When S_{O} in lithium cobalt oxide (Li6CoO4) (No. 137) (1 in 16) is calculated with hybrid DFT (HSE06), the a-axis lattice constant is 6.593 Å, the cell parameter along the c axis is 4.685 Å, the mean distance between the dopant and its 7 nearest neighbours is 2.270 Å and the per-atom volume change ΔV/V0 is 4.538 %. When ordered In0.5Ga0.5Se (No. 25) is calculated with r2SCAN+D3(BJ), the a-axis lattice constant is 3.885 Å, the unit-cell parameter b is 16.53 Å and the cell parameter along the c axis is 6.779 Å. When Rh2LaB2N (No. 139) is calculated with DFT (r2SCAN), the a-axis lattice constant is 3.901 Å and the cell parameter along the c axis is 9.924 Å. We ran r2SCAN+D3(BJ) on I_{S} (site 1 of 6) in VWS3Se (No. 156) (1 in 18) and found that its a-axis lattice constant is 3.212 Å, its mean distance between the dopant and its 3 nearest neighbours is 2.770 Å and its per-atom volume change ΔV/V0 is 0.966 %. When Y substituting for Ca in Ca2Pt3InAl4 (P-4m2) (25% Y) is calculated with DFT (r2SCAN), the a-axis lattice constant is 4.249 Å, the cell parameter along the c axis is 10.78 Å, the mean distance between the dopant and its 16 nearest neighbours is 3.325 Å and the per-atom volume change ΔV/V0 is -0.460 %. We ran DFT (r2SCAN) on intermetallic Hf3IrAu2Al3 (No. 157) and found that its a-axis lattice constant is 6.708 Å and its cell parameter along the c axis is 4.099 Å. We ran DFT (PBEsol) on PtNi2Cu3 (Cm) and found that its a-axis lattice constant is 10.82 Å, its unit-cell parameter b is 2.604 Å, its cell parameter along the c axis is 5.128 Å, its theoretical density is 11.90 g/cc, its avg. NN distance rNN is 2.484 Å and its conventional-cell β is 103.7 deg. When Fe_{Ga} (site 5 of 5) in Ga5In2As5Sb2 (No. 8) (1 in 15) is calculated with DFT (r2SCAN), the a-axis lattice constant is 7.245 Å, the unit-cell parameter b is 4.175 Å, the cell parameter along the c axis is 24.19 Å, the mean distance between the dopant and its 4 nearest neighbours is 2.562 Å and the per-atom volume change ΔV/V0 is -0.497 %. We ran DFT (r2SCAN) on intermetallic MgZrCo4 (No. 216) and found that its a-axis lattice constant is 6.867 Å. When Sn_{Ga} (5-fold site) in intermetallic La2ZnGa3Al4 (No. 115) (1 in 12) is calculated with DFT (r2SCAN), the a-axis lattice constant is 4.408 Å, the cell parameter along the c axis is 10.61 Å, the mean distance between the dopant and its 5 nearest neighbours is 2.772 Å and the per-atom volume change ΔV/V0 is 1.578 %. We ran DFT (r2SCAN) on O_{N} (site 2 of 2) in CoSb2-type iridium pernitride (1 in 24) and found that its a-axis lattice constant is 4.841 Å, its unit-cell parameter b is 4.894 Å, its cell parameter along the c axis is 4.886 Å, its mean distance between the dopant and the closest atom is 1.622 Å and its per-atom volume change ΔV/V0 is 0.621 %. We ran DFT (r2SCAN) on Bi_{Te} in ordered PbSe0.75Te0.25 (No. 123) (1 in 4) and found that its a-axis lattice constant is 4.430 Å, its cell parameter along the c axis is 12.58 Å, its mean distance between the dopant and its 6 nearest neighbours is 3.157 Å and its per-atom volume change ΔV/V0 is -0.135 %.